DFT results

When valence-band holes in SrTiO₃ (strontium titanate) [No. 167] is calculated with r2SCAN with spin–orbit coupling, the Seebeck coefficient at 900 K and a carrier concentration of 1e+18 cm⁻³ is 853 uV/K, the Seebeck coefficient at 900 K and a carrier concentration of 1e+19 cm⁻³ is 655 uV/K, the Seebeck coefficient at 900 K and a carrier concentration of 1e+20 cm⁻³ is 456 uV/K and the Seebeck coefficient at 900 K and a carrier concentration of 1e+21 cm⁻³ is 258 uV/K.

We ran HSE06 with spin–orbit coupling on electrons as charge carriers in BaMgP₂O₇ (barium magnesium pyrophosphate) [No. 14] and found that its Seebeck coefficient at 900 K and a carrier concentration of 1e+18 cm⁻³ is -550 uV/K, its Seebeck coefficient at 900 K and a carrier concentration of 1e+19 cm⁻³ is -353 uV/K and its Seebeck coefficient at 900 K and a carrier concentration of 1e+20 cm⁻³ is -168 uV/K.

When holes in NaSr3TaO6 [R-3c] is calculated with HSE06 with spin–orbit coupling, the Seebeck coefficient at 900 K and a carrier concentration of 1e+18 cm⁻³ is 857 uV/K, the Seebeck coefficient at 900 K and a carrier concentration of 1e+19 cm⁻³ is 659 uV/K, the Seebeck coefficient at 900 K and a carrier concentration of 1e+20 cm⁻³ is 461 uV/K and the Seebeck coefficient at 900 K and a carrier concentration of 1e+21 cm⁻³ is 264 uV/K.

We ran HSE06 with spin–orbit coupling on electrons as charge carriers in defect chalcopyrite zinc aluminum telluride and found that its Seebeck coefficient at 900 K and a carrier concentration of 1e+18 cm⁻³ is -644 uV/K, its Seebeck coefficient at 900 K and a carrier concentration of 1e+19 cm⁻³ is -448 uV/K, its Seebeck coefficient at 900 K and a carrier concentration of 1e+20 cm⁻³ is -263 uV/K and its Seebeck coefficient at 900 K and a carrier concentration of 1e+21 cm⁻³ is -121 uV/K.

When electrons as charge carriers in K₂ZnBr₄ (potassium tetrabromozincate) [No. 4] is calculated with r2SCAN with spin–orbit coupling, the Seebeck coefficient at 900 K and a carrier concentration of 1e+18 cm⁻³ is -522 uV/K, the Seebeck coefficient at 900 K and a carrier concentration of 1e+19 cm⁻³ is -326 uV/K and the Seebeck coefficient at 900 K and a carrier concentration of 1e+20 cm⁻³ is -146 uV/K.

We ran HSE06 with spin–orbit coupling on valence-band holes in Be2 Se1 Te1 [No. 115] and found that its Seebeck coefficient at 900 K and a carrier concentration of 1e+18 cm⁻³ is 593 uV/K, its Seebeck coefficient at 900 K and a carrier concentration of 1e+19 cm⁻³ is 398 uV/K, its Seebeck coefficient at 900 K and a carrier concentration of 1e+20 cm⁻³ is 223 uV/K and its Seebeck coefficient at 900 K and a carrier concentration of 1e+21 cm⁻³ is 97 uV/K.

When electrons as charge carriers in C₉H₉Br₂CuN₂ [No. 12] is calculated with r2SCAN with spin–orbit coupling (remark: The undoped crystal's own electrons and holes change the coefficient by 10 μV/K or more up to 10¹⁹ per cm³ at 300 K, up to 10²⁰ at 600 K and up to 10²¹ at 900 K, and the second set's often at heavier doping and lower temperature too. Those values hang on the gap, and on giving electrons and holes the same relaxation time. r2SCAN usually makes a gap too narrow. HSE06 gives these bands a gap of 1.19 eV), the Seebeck coefficient at 900 K and a carrier concentration of 1e+18 cm⁻³ is -113 uV/K, the Seebeck coefficient at 900 K and a carrier concentration of 1e+19 cm⁻³ is -114 uV/K, the Seebeck coefficient at 900 K and a carrier concentration of 1e+20 cm⁻³ is -131 uV/K and the Seebeck coefficient at 900 K and a carrier concentration of 1e+21 cm⁻³ is -137 uV/K.

We ran r2SCAN with spin–orbit coupling on valence-band holes in SnSO₄ (stannous sulfate) [No. 62] and found that its Seebeck coefficient at 900 K and a carrier concentration of 1e+18 cm⁻³ is 767 uV/K, its Seebeck coefficient at 900 K and a carrier concentration of 1e+19 cm⁻³ is 569 uV/K, its Seebeck coefficient at 900 K and a carrier concentration of 1e+20 cm⁻³ is 371 uV/K and its Seebeck coefficient at 900 K and a carrier concentration of 1e+21 cm⁻³ is 179 uV/K.

When electrons in SrAu2O4 [I41/a] is calculated with HSE06 with spin–orbit coupling, the Seebeck coefficient at 900 K and a carrier concentration of 1e+18 cm⁻³ is -756 uV/K, the Seebeck coefficient at 900 K and a carrier concentration of 1e+19 cm⁻³ is -558 uV/K, the Seebeck coefficient at 900 K and a carrier concentration of 1e+20 cm⁻³ is -360 uV/K and the Seebeck coefficient at 900 K and a carrier concentration of 1e+21 cm⁻³ is -163 uV/K.

We ran HSE06 with spin–orbit coupling on valence-band holes in zinc blende boron arsenide and found that its Seebeck coefficient at 900 K and a carrier concentration of 1e+18 cm⁻³ is 610 uV/K, its Seebeck coefficient at 900 K and a carrier concentration of 1e+19 cm⁻³ is 413 uV/K, its Seebeck coefficient at 900 K and a carrier concentration of 1e+20 cm⁻³ is 229 uV/K and its Seebeck coefficient at 900 K and a carrier concentration of 1e+21 cm⁻³ is 89 uV/K.

We ran HSE06 with spin–orbit coupling on holes in BeCN2 [I-4m2] and found that its Seebeck coefficient at 900 K and a carrier concentration of 1e+18 cm⁻³ is 738 uV/K, its Seebeck coefficient at 900 K and a carrier concentration of 1e+19 cm⁻³ is 540 uV/K, its Seebeck coefficient at 900 K and a carrier concentration of 1e+20 cm⁻³ is 343 uV/K and its Seebeck coefficient at 900 K and a carrier concentration of 1e+21 cm⁻³ is 158 uV/K.

When holes in Hf2ZrNiPd3As4 [Pm] is calculated with HSE06 with spin–orbit coupling, the Seebeck coefficient at 900 K and a carrier concentration of 1e+18 cm⁻³ is 5 uV/K, the Seebeck coefficient at 900 K and a carrier concentration of 1e+19 cm⁻³ is 6 uV/K, the Seebeck coefficient at 900 K and a carrier concentration of 1e+20 cm⁻³ is 13 uV/K and the Seebeck coefficient at 900 K and a carrier concentration of 1e+21 cm⁻³ is 41 uV/K.